Simulation summary

With r²SCAN and r²SCAN+rVV10, we obtain for PdO2 (space group No. 164) a highest polar LO phonon frequency of 638 cm-1.